First-principles data

| crystal | system | functional | remark | binding energy (positive if bound) relative to 2 separate atoms of interstitial H 4.7 Å into the monoclinic HfO2 (Fermi level at the VBM of monoclinic HfO2) [eV] |
|---|---|---|---|---|
| an O vacancy with added 2 H near the interface of monoclinic HfO2(001) on amorphous SiO2 | 0.7 Å into the monoclinic HfO2 from interface 1 | r2SCAN | one site in one model; the passivant doesn't stay bonded at the defect; a nearby site is lower; a lower state of another sort isn't counted; its depth differs with its charge; not checked against measurements | -0.33 |